DFT results

[r2SCAN + SOC] CoP2 (P21/c), holes (remark: The undoped crystal's own electrons and holes change the coefficient by 10 μV/K or more up to 10¹⁹ per cm³ at 600 K and up to 10²⁰ at 900 K, and the second set's often at heavier doping and lower temperature too. Those values hang on the gap, and on giving electrons and holes the same relaxation time. r2SCAN usually makes a gap too narrow. HSE06 gives these bands a gap of 0.77 eV): absolute Seebeck coefficient S(T = 600 K) at doping level N = 1e+18 cm⁻³ = 293 μV/K, absolute Seebeck coefficient S(T = 600 K) at doping level N = 1e+19 cm⁻³ = 421 μV/K, absolute Seebeck coefficient S(T = 600 K) at doping level N = 1e+20 cm⁻³ = 255 μV/K, absolute Seebeck coefficient S(T = 600 K) at doping level N = 1e+21 cm⁻³ = 122 μV/K
[HSE] Y2Si(PO4)2(P2O7) (P21212): ε∞ = 2.45, refractive index = 1.56, linear birefringence = 0.023, sub-bandgap reflectance = 0.048, electronic polarizability = 24.3 Å³ per formula unit
[r²SCAN] orthorhombic Ag2S4SrTi (I222, #23): ε∞ = 8.17, phonon contribution to the static permittivity = 8.75, refractive index = 2.86, linear birefringence = 0.157, sub-bandgap reflectance = 0.232, electronic polarizability = 30.8 Å³ per formula unit
[HSE] rhombohedral CaCs4F12Ni3 (R-3m, #166): ε∞ = 2.34, refractive index = 1.53, linear birefringence = 0.011, sub-bandgap reflectance = 0.044, electronic polarizability = 24.7 Å³ per formula unit
[GGA-PBEsol] cubic NNi8 (Fm-3m, #225): current-weighted average electron MFP ⟨ℓ⟩ at 300 K = 4.8 nm, spin polarisation of the current towards the majority spin = 7 %
[r2SCAN + SOC] orthorhombic BCsF4 (Pnma, #62), conduction electrons: absolute Seebeck coefficient S(T = 600 K) at doping level N = 1e+18 cm⁻³ = -506 μV/K, absolute Seebeck coefficient S(T = 600 K) at doping level N = 1e+19 cm⁻³ = -310 μV/K, absolute Seebeck coefficient S(T = 600 K) at doping level N = 1e+20 cm⁻³ = -133 μV/K
[r2SCAN + SOC] ThTe3 (P21/m) (remark: The undoped crystal's own electrons and holes change the coefficient by 10 μV/K or more up to 10¹⁹ per cm³ at 600 K and up to 10²⁰ at 900 K, and the second set's often at heavier doping and lower temperature too. Those values, of which some even have their sign reversed, hang on the gap, and on giving electrons and holes the same relaxation time. r2SCAN usually makes a gap too narrow. HSE06 gives these bands a gap of 0.76 eV): S (undoped, τ ∝ 1/DOS, 300 K) = -261 μV/K, S (undoped, τ ∝ 1/DOS, 600 K) = -350 μV/K, S (undoped, τ ∝ 1/DOS, 900 K) = -336 μV/K
[r²SCAN] tetragonal Si4Ti5 (P41212, #92): vibrational Helmholtz free energy at 50 K = 52 meV per atom, vibrational Helmholtz free energy at 100 K = 51 meV per atom, vibrational Helmholtz free energy at 200 K = 42 meV per atom, vibrational Helmholtz free energy at 298 K = 25 meV per atom, vibrational Helmholtz free energy at 600 K = -69 meV per atom, vibrational Helmholtz free energy at 1000 K = -250 meV per atom
[HSE] trigonal MgN2Zn2 (P-3m1, #164): ε∞ = 6.33, refractive index = 2.52, linear birefringence = 0.156, sub-bandgap reflectance = 0.186, electronic polarizability = 8.30 Å³ per formula unit
[r2SCAN+rVV10] tetragonal AsBa4BiO (I4mm, #107), at T = 300 K: phononic part of the thermal conductivity for heat flow along the crystallographic a axis = 0.89 W/m-K, b-axis lattice thermal conductivity = 0.89 W/m-K, lattice thermal conductivity along the c axis = 0.63 W/m-K
[r²SCAN] triclinic F7PSr (P-1, #2): vibrational Helmholtz free energy at 50 K = 68 meV per atom, vibrational Helmholtz free energy at 100 K = 66 meV per atom, vibrational Helmholtz free energy at 200 K = 53 meV per atom, vibrational Helmholtz free energy at 298 K = 34 meV per atom, vibrational Helmholtz free energy at 600 K = -61 meV per atom, vibrational Helmholtz free energy at 1000 K = -241 meV per atom
[r²SCAN] cubic CoSSb (P213, #198): dominant Raman mode frequency = 230 cm⁻¹, percentage share of the strongest Raman line in the spectrum's area = 37, differential Raman cross section per unit volume of the strongest line = 28000 ×10⁻⁹ per cm per sr, total Raman scattering efficiency S = 76000 ×10⁻⁹ per cm per sr, average electronic permittivity εel = 20.70